Calculated properties

Formula & Space group & System & Method & Remark & Result \\
\hline
Ru6Ge2Si & P-6 & +0.5% biaxial strain in the (0001) plane & PET-OMAD-S (machine-learned potential) & - & strain energy 0.811 meV atom⁻¹; average in-plane stress (σ$_{xx}$ + σ$_{yy}$)/2 (tensile > 0) 1.866 GPa \\
AlAg & C2/m & -1% biaxial strain parallel to (100) & EAM (force field) & - & strain energy 1.773 meV atom⁻¹; average in-plane stress (σ$_{xx}$ + σ$_{yy}$)/2 (tensile > 0) -1.776 GPa \\
GaAl2As3 & P3m1 & +2% biaxial strain in the (11-20) plane, other dimensions held & PBEsol & - & strain energy 9.437 meV atom⁻¹; average in-plane stress (σ$_{xx}$ + σ$_{yy}$)/2 (tensile > 0) 3.201 GPa \\
B2 RuAl & Pm-3m & +2.4% uniaxial strain along [001], other dimensions held & SevenNet-l3i5 (machine-learned potential) & - & strain energy 7.413 meV atom⁻¹; uniaxial stress (+ tensile, − compressive) 7.031 GPa \\
ordered NbAs$_{0.25}$P$_{0.75}$ & Cm & +1.6% (100) biaxial strain, out-of-plane dimension fixed & PBE & - & strain energy 11.03 meV atom⁻¹; average in-plane stress (σ$_{xx}$ + σ$_{yy}$)/2 (tensile > 0) 6.821 GPa \\
MgZn$_{2}$O$_{3}$ & I-4m2 & +1.2% biaxial strain parallel to (001) & rigid-ion Morse (force field) & - & strain energy 0.707 meV atom⁻¹; average in-plane stress (σ$_{xx}$ + σ$_{yy}$)/2 (tensile > 0) 0.770 GPa \\
PtNiGe$_{2}$ & Pmc2$_{1}$ & +3.6% biaxial strain parallel to (001) & PBE & doubtful & strain energy 17.82 meV atom⁻¹ \\
WMo$_{6}$ & R-3 & -3% biaxial strain parallel to (0001) & EAM (force field) & - & strain energy 40.85 meV atom⁻¹; average in-plane stress (σ$_{xx}$ + σ$_{yy}$)/2 (tensile > 0) -14.01 GPa \\